Computed values

formula, case, functional, d_TS(O–H) of the bond cleaved in the reaction [Å], lower bound on the magnitude of the imaginary vibrational frequency at the transition state [1/cm], zero-point correction to the activation energy measured from the separated reactants [eV]
bare Ru(0001) surface, "reaction CF3COOH → O2CCF3* + H*, 1.01 nm² supercell", r²SCAN+rVV10, 1.38, 997, -0.22